We ran HSE06 on orthorhombic Y3GaTe2 [Immm, orthorhombic] and found that its calculated band gap is 0.00 eV. When tetragonal Ca5Ac2 [I4/mmm, tetragonal] is calculated with r²SCAN, the shear modulus is 11 GPa and the Young's modulus is 27 GPa. When triclinic CaZrGeO5 [P-1, triclinic] is calculated with G0W0@r2SCAN (with r2SCAN's spin-orbit coupling added), the calculated least direct gap by G0W0 with spin-orbit coupling is 6.51 eV and the calculated excess of the least direct gap over the band gap by G0W0 with spin-orbit coupling is 0.01 eV. When HfV2B2 [I4/mmm] is calculated with r²SCAN, the density is 8.79 g/cm³, the energy above competing phases is 44 meV/atom, the cohesive energy is 6.32 eV/atom and the states at Fermi level is 0.36 per eV per atom.